First-principles data

According to DFT (r2SCAN), an O atom (bonded to 1 In, 1 Ga and 1 Zn; 3.85 Å from the defect) at interstitial H (charge -1; as a hydroxyl; nearest metals Zn at 2.3 Å, In at 2.4 Å, Zn at 2.4 Å, Zn at 2.5 Å and Zn at 2.8 Å) in amorphous InGaZnO4 (remark: such values missed their lab check; a learned potential made the glass; it may ionize in a larger cell; metals trap two of the electrons, and in HSE06 such forms are almost never as stable as charge +1; includes a lasting rearrangement of the glass) has a quadrupole coupling C_Q of ¹⁷O of 4.90 MHz and a field-gradient asymmetry η of 0.49.